First-principles data

rev-vdW-DF2 gives a bilayer of HfSSe (S-Hf-Se from the bottom) on SnS2 in AbC AcB stacking (sites lettered from the bottom, anions in capitals, strained to a common lattice) (remark: not checked against measurements) a VB edge position relative to E_vac on the upper side of -5.919 eV and a CBM energy referenced to the top-surface vacuum level of -5.463 eV.